Simulation summary

According to DFT (PBEsol), the band of the Si-O stretch of OH bonded to Hf and Si (one mode per cell) at the reacting site before the step O-Hf(OMe)3* + H2S → O-Hf(OMe)2(SH)* + MeOH (earlier: Hf(OMe)4 monomer binds at O-H and loses OMe as MeOH) on alpha-cristobalite SiO₂ (101) surface carrying 4.9 × 10¹⁴ single silanols/cm² (simulation cell of 1.6 nm²) (remark: not checked against measurements; rough, from few k-points) has an in-plane IR intensity per cell (x + y) of 170 km/mol.
According to r2SCAN on r2SCAN+rVV10 geometries, a C atom (bonded to 2 H, N and C; one of 4 alike) of intact adsorbed Hf(NEtMe)4 on Mo(110) (clean surface) (θ = 0.65 nm⁻²) has an initial-state Bader charge of C (no core hole) of 0.32 e, a final-state partial charge on C from Bader analysis, including the charge of the core hole of -0.76 e, a ΔN_Bader of the adsorbate (core-hole state minus ground state, overestimates charge transfer) of 0.56 and a range of initial-state C 1s core-level shifts among like atoms (max − min) of 0.48 eV.
According to r2SCAN meta-GGA, a Ga atom (bonded to 4 O; 2.88 Å from the defect) at an O vacancy (charge +2; the missing O was bonded to 2 Ga and 1 Zn; nearest metals Ga at 2.5 Å, Zn at 2.7 Å, Ga at 2.7 Å, Ga at 2.9 Å and Ga at 3.1 Å) in In-Ga-Zn oxide (amorphous, 1:2:1 metal atomic ratio) (remark: not checked against measurements; a learned potential made the glass; without the cell's charged background, about 0.2 eV higher per unit of positive charge; with the core hole its sign may differ) has an initial-state Ga 1s core-level binding energy shift relative to the Ga average in the defect-free film of 0.19 eV and a ΔE_B(Ga 1s, initial state) with respect to the same site in the defect-free cell of 0.12 eV.
At the level of a mean-field microkinetic model on RPBE//rev-vdW-DF2 (worse than guessing on published processes), thermal ALD of ZrSi2 on Si-terminated ZrSi2(021) (axes c < a < b) from Zr(CH3O)(MeCp)2(CH3), then SiH4 (doses: 10 Pa for 2 s then 100 Pa for 10 s, with 5 s purges) (remark: this model missed its lab check; the model has no sink for the precursor's carbon, so any that stays limits growth; no growth of ZrSi2, with solid SiC favoured; that may be false, as this functional puts deposition too far uphill; not yet steady) shows a net growth per cycle (GPC) of Si at 400 °C of 0.025 atoms/nm² and a net growth per cycle (GPC) of Zr at 400 °C of 0.00 atoms/nm².